monoclinic HfO$_{2}$($\bar{1}$11) hydroxylated with 2.3 nm⁻² terminal and 2.3 nm⁻² bridging OH, then with 3.1 nm⁻² of the OH exchanged for Cl, one impact of a neutral 25 eV Ar atom, along the normal, aimed 0.1 Å from the highest Hf atom, closest distance of the line 1.87 Å to O at the top and 0.10 Å to Hf 1.0 Å below the top, with the slab at 0 K, depths taken from the host's highest atom, positive beneath, negative above; r²SCAN molecular dynamics (remark: the total energy wasn't well conserved; one trajectory, not a mean); ΔE$_{pot}$(t = 1.2 fs): -0.02 eV; ΔE$_{pot}$(t = 7.1 fs): 0.02 eV; ΔE$_{pot}$(t = 13 fs): 0.28 eV; ΔE$_{pot}$(t = 18.9 fs): 1.11 eV; ΔE$_{pot}$(t = 25 fs): 4.34 eV; ΔE$_{pot}$(t = 32.8 fs): 19.95 eV